First-principles data

| crystal | symmetry | theory | calculated band gap [eV] |
|---|---|---|---|
| Al2Ga6Hf | #191 | r2SCAN | 0.00 |